First-principles data

We ran LDA on r2SCAN+rVV10 geometries on a shorted capacitor of tetragonal (P42/nmc) ZrO2 (100) between O-ended RuO2(100) electrodes (8 cation planes thick, clamped to the polar phase's lattice, pseudocubic indices, fourfold axis in the plane along the polar phase's long axis, rutile RuO2 strained to fit the film, single domain) (remark: not checked against measurements; an electrode reconstructed; an interface reacted; sensitive to spin) and found that its absolute value of the out-of-plane field E_z in the film is 0.1 MV/cm.
When a S substitutional adjacent to an interstitial Ni atom in elemental silicon (charge +1, spin 1/2, about C1 symmetry, nucleus: Si with 4 Si at 2.35 to 2.37 Å, 4.79 Å from the atom with the most spin) is calculated with PBEsol on HSE06 geometries, the Voronoi atomic spin population ρ is 0.024 electrons.
When an interstitial Os atom in cubic zirconium(IV) carbide (Fm-3m) is calculated with r2SCAN (remark: not checked against measurements), the heat of solution of Os from bulk osmium is 8.19 eV.
When the reaction AlI3* → AlI2* + I* on Al-terminated γ-TiAl(110) precovered with 8.8 Cl per nm² (1.37 nm² of surface per periodic cell) is calculated with harmonic transition-state theory on optB88-vdW//rev-vdW-DF2 (remark: the same calculation in rev-vdW-DF2 missed its lab check on clean surfaces' barriers; the layer has a lower arrangement that the search missed; the surface itself rearranges; the layer rearranges into a higher form than its reference, and a lower one may exist; the search may have missed a lower arrangement of the layer; may include a further rebuilding of the surface; the layer is metastable; any barrier to entering the layer is left out; may be too fast, as any rise to the separated fragments isn't counted), the log10 of the reactive sticking probability at 300 °C, assuming no blocking by the layer is 0.0.
When a S substitutional on O adjacent to a Zr substitutional on Si in alpha-quartz silicon(IV) oxide (net spin moment: 1 μB for charge -1, 0 μB for charge -2) is calculated with DD-r2SCAN (remark: it has rearranged away from the named sites), the double acceptor level (1-/2-) above E_v is 9.21 eV and the double acceptor level (1-/2-) below E_c is 1.37 eV.
We ran LAK on r2SCAN geometries on an In atom (bonded to 5 O; 2.66 Å from the defect) at interstitial H (charge +1; as a hydroxyl; nearest metals Ga at 2.4 Å, In at 2.6 Å, In at 2.6 Å, In at 2.7 Å and In at 2.9 Å) in amorphous InGaO_x (In/Ga = 1/1) (remark: such values missed their lab check, which had only other elements; a learned potential made the glass) and found that its ¹¹⁵In NQCC (C_Q) is -202 MHz.
We ran rev-vdW-DF2//r2SCAN+rVV10 on the reaction AlCl3(g) → AlCl2* + Cl* (dissociative adsorption; AlCl2 goes to the C atom and Cl to the Si atom) at two bonded surface atoms (bare Si and bare C) on otherwise H-terminated 4H-SiC(11-20) (calculated in a cell of 1.07 square nanometers) (remark: r2SCAN+rVV10 missed its lab check on barriers; a higher saddle may lie on the way; the saddle covers only a later part of the step; the saddle covers only part of the step) and found that its reverse activation energy is 0.06 eV.
We ran r2SCAN on a Ga atom (bonded to 5 O; 3.58 Å from the defect) at an O vacancy (charge +2; the missing O was bonded to 3 Ga; nearest metals Ga at 1.9 Å, Ga at 1.9 Å, Ga at 2.0 Å, Ga at 3.1 Å and Ga at 3.2 Å) in amorphous Ga2O3 (remark: not checked against measurements; a learned potential made the glass; without the cell's charged background, about 0.2 eV higher per unit of positive charge; with the core hole its sign may differ) and found that its initial-state contribution to the Ga 1s binding energy shift from the average over Ga atoms in the defect-free film is -0.14 eV and its initial-state gallium 1s core-electron binding energy minus that of the same atom without the defect is 0.06 eV.
When the ligand transfer F* + AlCl(CH3)2 → Cl* + AlF(CH3)2, which hands Cl to a top Sc atom (originally bonded to 5 F) on ScF3(100) surface at its five-coordinated site (simulation cell with a 1.62 nm² cross-section parallel to the surface) is calculated with r2SCAN+rVV10 (remark: not checked against measurements), the energy of the most strongly bound state found relative to the separated reactants is -2.79 eV and the energy change from the most tightly bound state found to the separated products is 2.61 eV.
We ran rev-vdW-DF2 on the reaction SiO* → O* + Si* on Si-terminated tetragonal MoSi2(112) precovered with 14.5 O per nm² (1.24 nm² of surface per periodic cell) (remark: not checked against measurements; the surface itself rearranges; the layer rearranges into a higher form than its reference, and a lower one may exist; the layer has a lower arrangement that the search missed; may include a further rebuilding of the surface) and found that its energy change of the surface reaction, each species adsorbed on its own is 0.05 eV.
When an O atom (bonded to 3 In and 1 Ga; 2.79 Å from the defect) at an O vacancy holding two H (charge 0; as two H on metals; the missing O was bonded to 1 In and 2 Ga; nearest metals Ga at 2.0 Å, In at 2.0 Å, Ga at 2.4 Å, Ga at 3.0 Å and Ga at 3.2 Å) in amorphous InGaO_x (In/Ga = 1/5) is calculated with r2SCAN (remark: not checked against measurements; a learned potential made the glass; with the core hole its sign may differ), the initial-state contribution to the O 1s binding energy shift from the average over O atoms in the defect-free film is 0.16 eV and the initial-state oxygen 1s core-electron binding energy minus that of the same atom without the defect is 0.05 eV.
When Rh on Al's site in α-Al2O3 (R-3c) (charge -3, spin 1/2, about C1 symmetry, nucleus: Al with 3 O at 1.78 Å, 2.29 Å from the atom with the most spin) is calculated with DD-PBE0 on HSE06 geometries (remark: this charge is never the stable one), the ²⁷Al nuclear quadrupole coupling constant (NQCC) is 5.92 MHz and the Voronoi atomic spin population ρ is -0.029 electrons.
We ran r2SCAN+rVV10 on a bilayer of MoSSe (Se-Mo-S from the bottom) on MoSSe (S-Mo-Se from the bottom) with its upper layer shifted 5/12 of the cell's long diagonal from AbA AbA stacking (under a vertical pressure of 2 GPa, sites lettered from the bottom, anions in capitals, AbA BcB is at 1/3) (remark: not checked against measurements) and found that its total energy (enthalpy under pressure) referenced to AbA BcB stacking is 13.65 meV per unit cell, its d_int (distance between the layers' facing atomic planes) is 3.140 Å and its potential step (top vacuum minus bottom vacuum) is -37.7 mV.
We ran TASK on r2SCAN geometries on MgZnO2 (Pmc21) with Mo on 6.25% of the Zn sites (1.3×10²¹ cm⁻³) (ordered alloy, periodic array of neutral dopants, at the undoped r2SCAN lattice, site symmetry 1, no spin-orbit coupling) (remark: not checked against measurements; another form is close in energy, and other methods may prefer it) and found that its ratio of doped to pristine conduction band velocity where E_F would lie with one electron per dopant, corrected for the array's zone folding is 0.93, its Bloch spectral weight of the unfolded CB where E_F would lie if each dopant donated one electron is 89 %, its fraction of conduction-band weight on molybdenum at the level one electron per dopant would fill to is 8.9 % and its projected weight of the undoped conduction band on the atom to be replaced, at the level one electron per dopant would reach is 2.1 %.
When the reaction 73/5 CuAl(s) + Cu(P(CH3)3)(acac)(g) → 26/15 Cu9Al4(s) + 2/3 Al2O3(s) + 4/3 Al4C3(s) + AlP(s) + 4 CH4(g) (acac: acetylacetonate) is calculated with optB88-vdW//rev-vdW-DF2 (remark: this method missed its lab check, putting depositions too far uphill), the ΔE_rxn (electronic) is -11.42 eV, the Gibbs free energy of reaction at 200 °C and 1 bar partial pressure of each gas is -12.92 eV, the Gibbs free energy of reaction at 300 °C and 1 bar partial pressure of each gas is -13.16 eV and the Gibbs free energy of reaction at 400 °C and 1 bar partial pressure of each gas is -13.41 eV.
We ran optB88-vdW//rev-vdW-DF2 on the reaction Si2H6* → 2 SiH3* on Si-terminated PtSi(011) (axes b < a < c) precovered with 3.8 CH2CHCH2 per nm² (1.58 nm² of surface per periodic cell) (remark: not checked against measurements) and found that its energy change of the surface reaction, each species adsorbed on its own is -0.99 eV.